Computed values

When a Bi_Te center in tetragonal SnGa4Sb2Te (space group I-42m) (sublattice concentration 1/4) is calculated with hybrid DFT (HSE06), the substitution energy E_sub is 1.15 eV.
We ran r2SCAN+SOC on Bi substituting for Ge in Ni2Ge (space group P63/mmc) (1 in 12) and found that its substitution energy E_sub is 2.45 eV.
When a Cl_I center (site 2 of 2) in a sheet of Bi2SSeI2 (sublattice concentration 1/12) is calculated with hybrid DFT (HSE06), the substitution energy E_sub is -0.51 eV.
When an Er_W center in huanzalaite (WMgO4) (sublattice concentration 1/4) is calculated with DFT (r2SCAN) (remark: doubtful: it includes the strain energy of another functional's geometry), the substitution energy E_sub is 3.80 eV.